Q: What does PBEsol+U give for monoclinic Cu2Ge3O8 (space group C2/m, #12) (remark: not the ground state)?
A: The magnetic moment is 0.2 μ_B/atom.

Q: What does r2SCAN+rVV10 give for orthorhombic Zr3TiPb2O4 (space group Amm2, #38)?
A: The magnetic moment is 0.2 μ_B/atom.

Q: What does LDA give for L12 VNi3 (space group Pm-3m, #221)?
A: The magnetic moment is 0.3 μ_B/atom.

Q: What does r2SCAN give for cubic chromium diselenide (CrSe2) (space group Pa-3, #205)?
A: The magnetic moment is 0.7 μ_B/atom.